DFT results

MoSeTe, two-dimensional (2D) nanosheet, +2.4% in-plane biaxial strain by r²SCAN → energy relative to the unstrained cell 14.52 meV/atom, mean in-plane stress, positive in tension 2.732 N/m
NiAs-type ScTe in P63/mmc, +3% biaxial strain in the (0001) plane by GGA-PBE → density of states within about 0.2 eV of the Fermi level 0.814 states/eV per atom, energy relative to the unstrained cell 7.802 meV/atom, mean in-plane stress, positive in tension 1.679 GPa
Ge3N8Si3 in C2, -2% [001] uniaxial strain by HSE06@PBE → calculated band gap 4.47 eV
Sr4ZrTi3O12 in Pmmm, +1% biaxial strain in the (010) plane by r²SCAN → calculated smallest direct gap 2.482 eV